First-principles data

formula  symmetry  functional  G [GPa]  elastic modulus [GPa]  transverse contraction ratio  D_calc [g/cm3]  bulk modulus [GPa]  A_U  experimental value
MgCrRh4Ga2  P4/mmm  r2SCAN meta-GGA  96.5  248  0.28  9.51  190  0.30  -
Bi2PdAuO6  P2_1/c  r2SCAN meta-GGA  16.9  47.7  0.41  9.47  81.2  11  -
NbIr  P21/m  r2SCAN meta-GGA  92.0  246  0.34  14.7  248  1.6  NbIr (L1_0, P4/mmm): Young's modulus 268 GPa, density 15.2 g/cm³; NbIr (CuAu type, P4/mmm): bulk modulus 301 GPa
Li16Nb2ON8  R-3  r2SCAN meta-GGA  67.2  160  0.19  2.74  86.5  0.58  -